First-principles data

We ran r2SCAN+rVV10 on BaCu2Sb2Se6 (space group P-1, #2) and found that its bulk modulus B0 is 16 GPa.
When AgAu2Zn2 (space group P4/mbm, #127) is calculated with r²SCAN, the bulk modulus B0 is 120 GPa.
We ran r2SCAN+rVV10 on Zn(BF4)2 (space group C2/m) and found that its bulk modulus B0 is 21 GPa.
When CaLa5Zn4 (space group P4/mmm, #123) is calculated with r²SCAN, the bulk modulus B0 is 36 GPa.